{"compound": "hexagonal Al3Pd2PtZr3", "space_group": "P-62m", "system": "(10-10) slab, 6.0 Å thick layer", "method": "r2SCAN+SOC", "electronic density of states near the Fermi level (within about 0.2 eV) [states/eV per atom]": 0.658}
{"compound": "Ag2Se", "space_group": "Pnma", "method": "HISS+SOC", "calculated direct gap E_g,dir [eV]": 0.532, "experimental value": "Ag2Se (P212121): band gap = 0.07 eV (approximate)"}
{"compound": "tetragonal Zn5AuPd4", "space_group": "P4/mmm", "method": "r²SCAN", "a [Å]": 2.898, "unit-cell edge length c [Å]": 17.01, "theoretical density [g/cm^3]": 11.04, "average nearest-neighbour interatomic distance [Å]": 2.649, "separation of the closest pair of atoms [Å]": 2.634}
{"compound": "trigonal ZnHg2STe2", "space_group": "P3m1", "system": "aluminum-on-mercury substitution (next to 4 Te), 1 in every 8 substituted", "method": "HSE06", "calculated occupied-unoccupied gap [eV]": 0.000}